transition-state theory on r²SCAN+rVV10 (no better than guessing on published processes) gives the initial uptake of MoCl5 after the inhibitor trimethylamine (100 Pa; a layer with a one-molecule gap in each cell wherever it stays) on bare Mo(110) versus amorphous Si3N4 with 4.3 NH2 and 4.3 NH per nm² (precursor at 10 Pa) (remark: this method missed its lab check on sticking probabilities; first steps on ideal surfaces, not a film's selectivity; one patch of a glass that a learned potential made; the slab has a lower form; this approach missed its lab check on selectivity; uptake on Mo(110) may be too high; uptake on Si3N4 may be too high) a log10 of the relative uptake rate on Mo(110) versus Si3N4 at 250 °C of 0.0, a log10 of the relative uptake rate on Mo(110) versus Si3N4 at 400 °C of 0.1 and a log10 of the relative uptake rate on Mo(110) versus Si3N4 at 550 °C of 0.5.